tetragonal Mg2CaBa2As2F4 (I4/mmm, No. 139), gap: HSE06, wavelength: 193, thickness: 500
functional: r²SCAN with independent particles and HSE06's gap
spread in the absorption edge across light polarizations: 0.25 eV
optical absorption coefficient α at 193 nm: 118.04 per μm
theoretical maximum solar cell efficiency for a film 500 nm thick: 3.4 %
ion-clamped dielectric constant within the independent-particle approximation (IPA): 5.09

Cs2TlAs3P4 (Cc), gap: HSE06, wavelength: 589, thickness: 500
functional: r²SCAN+rVV10 with independent particles and HSE06's gap
spread in the absorption edge across light polarizations: 0.18 eV
optical absorption coefficient α at 589 nm: 0.91 per μm
theoretical maximum solar cell efficiency for a film 500 nm thick: 18.8 %
ion-clamped dielectric constant within the independent-particle approximation (IPA): 6.96

trigonal Al3GaIn4Te8I4Br4 (P3m1, No. 156)
functional: r²SCAN+rVV10 with independent particles and HSE06's gap
spread in the absorption edge across light polarizations: 0.67 eV
ion-clamped dielectric constant within the independent-particle approximation (IPA): 5.79
theoretical maximum solar cell efficiency for a film 500 nm thick: 11.9 %
optical absorption coefficient α at 589 nm: 0.05 per μm